First-principles data

We ran rev-vdW-DF2 on the reaction Ru(Me-amd)(CO)* → Ru(CO)* + Me-amd* on Al-terminated RuAl(100) (Me-amd: N,N'-dimethylacetamidinate) and found that its Ru-N separation at the saddle point for the dissociating bond is 3.81 Å, its rigid-slab imaginary frequency at the first-order saddle point, given as a positive number is 35 cm-1, its net charge on the adsorbate at the saddle point (Bader partitioning) is -2.66 e and its ZPE correction to the forward barrier is 0.00 eV. When gaseous LaBr2⁻ (singlet, anion of: lanthanum dibromide) is calculated with ωB97X-D3(BJ), the Hirshfeld charge on La is -0.17 e and the Hirshfeld charge on each Br atom is -0.42 e.